Computed values

Calculations on substitutional Cl on the Se site (next to 2 Sc and 4 Y) in tetragonal YScSe₂ (P4/mmm, #123) (site fraction 1/16) with r2SCAN yield an electronic DOS in a window of about ±0.4 eV centered on the Fermi energy of 0.610 states/eV per atom.

With SOGGA, we obtain for the neutral Ti vacancy (15-fold site) in hexagonal Ti₅Pt₃ (P6₃/mcm, #193) (32 atoms per supercell) an electronic DOS in a window of about ±0.4 eV centered on the Fermi energy of 1.192 states/eV per atom.

With LDA, we obtain for substitutional Ti on the Ta site in monoclinic Ta₂W₃Mo₂ (C2/m, #12) (site fraction 1/8) an electronic DOS in a window of about ±0.4 eV centered on the Fermi energy of 0.608 states/eV per atom.

Calculations on hexagonal Mg₁₄YSn (P6̄m2, #187) with PBEsol yield an electronic DOS in a window of about ±0.4 eV centered on the Fermi energy of 0.520 states/eV per atom.

With r2SCAN+SOC, we obtain for the (1 1 0) facet of tetragonal Mg₅AgIn₄ (P4/mmm, #123) (4.6 Å slab) a surface energy γ of 0.7 J m⁻².

Calculations on a neutral H interstitial in SnGe2STe2 (Pm) (24-atom cell, from the pure elements) with PET-MAD-S 1.6 (machine-learned potential) yield an E_f of 1.0 eV.

With TASK, we obtain for monoclinic K₂AgAuS₂ (C2/m, #12) a direction-averaged hole mass m_h (harmonic mean) of 1.191 mₑ.

Calculations on substitutional Pt on the vanadium site in Cu3Au-type VIr₃ (site fraction 1/8) with PET-OMat-S (machine-learned potential) yield a substitutional energy of 2.4 eV.

Calculations on the (11-20) surface of B5PAs3Sb (R3m) (6.8 Å film) with PBEsol yield a surface energy γ of 1.5 J m⁻².

Calculations on the (1 0 0) facet of monoclinic Nb₃W₄Mo₄ (C2/m, #12) (14.3 Å slab) with PBEsol yield a surface energy γ of 3.7 J m⁻².

Calculations on tetragonal CdIn₂GeAs₄ (I4̄2m, #121) with MACE-MPA-0+D3(BJ) (machine-learned potential) (remark: without LO-TO splitting) yield a highest phonon wavenumber at q = 0 (without LO–TO splitting) of 244 1/cm.

With HLE16, we obtain for the neutral O vacancy (site 2 of 5) in monoclinic CrPO₅ (Cc, #9) (28 atoms per supercell) (remark: doubtful) a calculated widest band gap in the vicinity of the Fermi level of 0.237 eV.